Computed values

Task: estimate the r2SCAN result for a Ga atom (with a share of the trapped electrons; neighbours O at 1.84, 1.90 and 1.91 Å; nearest metal Ga at 2.43 Å; 4.59 Å from the defect) at an O vacancy holding one H (charge -1; as H on metal; the missing O was bonded to 2 In and 1 Ga; nearest metals In at 1.6 Å, Ga at 2.4 Å, In at 2.4 Å, Ga at 2.8 Å and Zn at 3.1 Å) in amorphous mixed oxide of indium, gallium and zinc in the atomic proportions 2:3:1 (remark: a learned potential made the glass; metals trap two of the electrons, and in HSE06 such forms are almost never as stable as charge +1).
Answer: change in s-orbital occupation in the atomic sphere relative to the same atom in the defect-free structure 0.12